Simulation summary

crystal & symmetry & theory & result \\
\hline
NiPt$_{5}$ & Cmmm & DFT-r2SCAN & μ_0M_s 0.29 T; spin polarisation P(E$_{F}$) -14 % \\
nickel nitrate (Ni(NO$_{3}$)$_{2}$) & R$\bar{3}$ & r2SCAN+U & normalized volume derivative of the magnetic moment, (V/M)(dM/dV) -0.03; bulk modulus under hydrostatic loading 50.8 GPa \\